[Ni(C2H4NO2)(OH)(H2O)3] in water, octahedral, triplet, ligand bound by 1 amine N and 1 carboxyl O; ligand, in any protonation state: glycinate; B3LYP-D4/C-PCM with no outer waters; Ni–O(carboxyl) bond length: 2.056 Å; length of the bond between Ni and the amine N of the ligand: 2.085 Å; Ni–OH bond length: 2.011 Å; shortest Ni–O(aqua) bond length: 2.144 Å; longest Ni–water bond distance: 2.218 Å